Q: What does rev-vdW-DF2//r2SCAN+rVV10 give for the reaction Hf(hfac)2* + F* + Hhfac(g) → Hf(hfac)3* + HF(g) at a top Hf atom (originally bonded to 6 F) on (100) facet of HfF4 (lateral cell area of 1.52 nm²) (remark: not checked against measurements; a state may be metastable; crowded by its periodic images)?
A: The ΔE_rxn for the ligand-uptake step is 0.83 eV.

Task: estimate the hybrid DFT (HSE06) result for trigonal La2PBr2 in P-3m1 (r2SCAN-relaxed structure) (remark: without dispersion, so weakly bound layers or chains may lie too far apart).
Answer: average Fermi velocity 6.70 ×10⁵ m/s

Q: What does HSE06 on r2SCAN+rVV10 geometries give for the 180° domain wall on (100) in polar orthorhombic (Pca21) Hf0.5Zr0.5O2 (with the tetragonal pattern kept and the polar layers in register, cations ordered in planes that alternate along c) (remark: not checked against measurements)?
A: The theoretical energy band gap (of a single domain, on the supercell's k-mesh) is 5.6 eV, the theoretical energy band gap (with the walls, on the supercell's k-mesh) is 5.3 eV, the E_VBM − E_VBM(single domain) is 0.18 eV and the Ec − Ec(single domain) is -0.12 eV.

Q: What does r2SCAN+rVV10 give for the reaction O-H* + Ta(NMe2)5 → O-Ta(NMe2)4* + HNMe2 (Ta(NMe2)5 = pentakis(dimethylamido)tantalum) at a full inhibitor layer of acetic acid (bound by AcOH + OH* → C2H3O2* + H2O; 3.4 per nm²) on a-SiO2 with a surface OH coverage of 4.1 per nm² (lateral cell area: 1.45 nm²) (remark: not checked against measurements; one patch of a glass that a learned potential made; the slab has a lower form)?
A: The TS energy relative to separated reactants is 0.60 eV, the activation barrier relative to the adsorbed state is 1.39 eV, the transition-state destabilization by the inhibitor (positive if raised), inhibited minus uninhibited surface at their respective best sites is 1.82 eV and the energy of the separated products relative to the separated reactants is -0.19 eV.

Task: estimate the transition-state theory on optB88-vdW//r2SCAN+rVV10 result for the reaction HfCp(NMe2)3 → C11H22HfN3* + H* (by C-H scission; HfCp(NMe2)3 = (cyclopentadienyl)tris(dimethylamido)hafnium) at a full inhibitor layer of 1,2,4-triazole (bound by triazole → C2H3N3*; 2.7 per nm²), less one molecule per cell, on bare W(110) (1.48 nm² cell, gas at 10 Pa) (remark: not checked against measurements; with estimated vibrations).
Answer: Arrhenius activation energy of the reaction from the adsorbed state at 250 °C 0.49 eV, log10 of the surface reaction rate constant relative to the adsorbed state, k in s⁻¹, T = 250 °C 8.4, log10 of the reverse rate constant in s⁻¹ at 250 °C 0.8 and log10 γ (γ = reaction probability per collision) at 250 °C 0.0

Q: What does PBEsol on HSE06 geometries give for the (Au_{Si}–B_{Si}) defect complex in silicon (charge +1, spin 1/2, about C3v symmetry, nucleus: Si with 3 Si at 2.35 to 2.37 Å and 1 Au at 2.51 Å, 4.09 Å from the atom with the most spin, mean of 3 alike) (remark: sensitive to the k-mesh)?
A: The atomic spin population (Voronoi partitioning) is 0.035 electrons.

Task: estimate the DFT (LDA) result for polar Pca2₁ ZrO2 with cation-site fractions of 6.25% Y and 6.25% Nb (fully relaxed, single Zr28Y2Nb2O64 SQS) (remark: not checked against measurements).
Answer: K_VRH 219 GPa and Hill-averaged shear modulus 107 GPa

Q: What does harmonic transition-state theory on rev-vdW-DF2 give for the reaction Rh(CH2CHCH2)3* + H* → Rh(CH2CHCH2)2* + CH3CHCH2* on the Rh(111) surface (remark: this method missed its lab check on barriers; only an estimate, as no saddle converged)?
A: The log10 k_fwd (s⁻¹ per site, unit coverages) at 200 °C is 8.3, the log10 k_fwd (s⁻¹ per site, unit coverages) at 300 °C is 9.1, the log10 k_fwd (s⁻¹ per site, unit coverages) at 400 °C is 9.6 and the log10(k_rev/s⁻¹) at 300 °C, per site at unit coverages is -9.6.

Task: estimate the rev-vdW-DF2//r2SCAN+rVV10 result for MoCl5 adsorbed on a full inhibitor layer of bis(dimethylamino)dimethylsilane (bound by SiMe2(NMe2)2 → SiC4H12N* + C2H6N*; 1.1 per nm²), less one molecule per cell, on bare TiN(100) (1.78 nm² cell) (remark: not checked against measurements).
Answer: adsorption energy for molecular (undissociated) adsorption, negative if favourable -5.91 eV

Q: What does DFT (r2SCAN) give for the (C_{Si}–P_{Si}) defect complex in beta-silicon nitride in P6_3/m (charge 0, C1 symmetry, local vibrational mode: the 2nd highest of 4, mostly of atoms other than the defect's P and C, in a phonon gap) (remark: its lab check passed, but had no case like this)?
A: The harmonic frequency ω is 828 cm⁻¹.

Q: What does DFT (r2SCAN) give for Al_i in amorphous Ti47N33O20 (atom relaxed after insertion at the largest voids, unweighted mean over sites) (remark: a learned potential made the glass)?
A: The Bader charge of Al at the saddle point of the lowest-barrier hop is 2.08 e, the volume assigned to aluminum by Bader partitioning at the transition state of the lowest-activation-energy hop is 6.3 Å3, the atomic magnetic moment of Al at the saddle of the minimum-barrier hop is 0.0 Bohr magnetons and the Al nearest-neighbor distance in the transition state of the easiest hop is 1.80 Å.

Task: estimate the scalar-relativistic LDA result for an isolated neutral Mg–Ga atom pair (lowest-energy electronic solution found, classical scattering integral over the repulsive part of the pair potential, energy as ECM) (remark: not checked against measurements).
Answer: transport cross section at 100 eV 2.92 Å², transport cross section at 300 eV 1.73 Å², transport cross section at 1000 eV 0.838 Å² and transport cross section at 3000 eV 0.384 Å²

Task: estimate the DFT (r2SCAN) result for Pd_{Zn} in zinc(II) oxide (spin-polarized, total moment 2 μB at charge state +2 and 3 μB at charge state +1) (remark: a lower electronic state was found; one vibration describes it poorly; one charge would lose its carrier to a band; such barriers missed their lab check, and real ones can be far lower).
Answer: height of the crossing point above the initial-state minimum in the configuration coordinate diagram, electron capture at q = +2 0.06 eV and classical hole capture barrier at charge +1 from the configuration coordinate diagram 0.79 eV

Q: What does r2SCAN + transition-state theory give for O-site vacancy in an amorphous InGaZnO4 model cooled at 3 K/ps (realization no. 8 of the 168-atom cell) (remark: a learned potential made the glass; not checked against measurements; corrected for the glass's own relaxation)?
A: The activation energy Ea for diffusion of the defect with charge +2 between 100 and 400 °C is 1.60 eV and the log10 of the Arrhenius prefactor of the diffusivity in cm²/s for charge +2 between 100 and 400 °C is -1.8.

Task: estimate the PBEsol on rescaled r2SCAN geometries result for a free-standing (0001) nanofilm (thickness 0.44 nm) of hexagonal tantalum disilicide in P6_222 (2 ML thick) (remark: not checked against measurements).
Answer: E − E_bulk per atom at 0 K 0.985 eV atom⁻¹ and excess energy per unit nominal surface area at 0 K 2.40 J/m^2

Task: estimate the LDA on rescaled PBEsol geometries result for the step along [1-11] on the (110) surface of WSi2 (C11b structure, unreconstructed, one layer high, from the vicinal (2 1 -1) surface with terraces 5.9 Å wide, lowest-energy edge termination in PBEsol at midway chemical potentials, whose least coordinated atom is Si with 5 neighbours, stoichiometric) (remark: such dipoles came out smaller than the few measured ones).
Answer: step-induced dipole moment μ per edge repeat (μ > 0 lowers the work function) -0.175 D